DFT results

According to DFT (r2SCAN), MgAuZn<sub>2</sub> (P4/mmm) has a lowest q = 0 optical phonon frequency ν<sub>opt</sub> (minus sign if imaginary) of 84.83 cm-1, a phonon-induced electrical resistivity parallel to the basal plane at room temperature of 6.507 uOhm cm, a phonon-induced electrical resistivity in the c direction at room temperature of 7.114 uOhm cm, a λ<sub>ep</sub> of 0.469 and an electron MFP at room temperature of 13.09 nm.

At the hybrid DFT (HSE06) level, ordered In<sub>0.75</sub>Al<sub>0.25</sub>P<sub>0.25</sub>Sb<sub>0.75</sub> (Amm2) (on the lattice of In3AlAsSb3) shows a lowest q = 0 optical phonon frequency ν<sub>opt</sub> (minus sign if imaginary) of 40.65 cm-1.

According to DFT (r2SCAN), CaLa<sub>2</sub>SnO<sub>6</sub> (R3) (on the lattice of PbLa2SnO6) has a lowest q = 0 optical phonon frequency ν<sub>opt</sub> (minus sign if imaginary) of 104.9 cm-1, a one-third of the trace of the high-frequency dielectric tensor of 4.011, a directionally averaged long-wavelength refractive index of 2.003 and a double refraction (n<sub>e</sub> − n<sub>o</sub>) of -0.044.

According to DFT-PBEsol, CSi<sub>5</sub> (I-4m2) (remark: metallic, and in good metals electrons carry most of the heat; the lattice part leaves out scattering by electrons, so may be too high) has a lowest q = 0 optical phonon frequency ν<sub>opt</sub> (minus sign if imaginary) of 118.8 cm-1, an orientation-averaged phonon thermal conductivity at room temperature of 40.00 W/mK, an in-plane (⊥ c) lattice thermal conductivity at room temperature of 44.23 W/mK and a directionally averaged lattice thermal conductivity at room temperature without isotope scattering of 41.36 W/mK.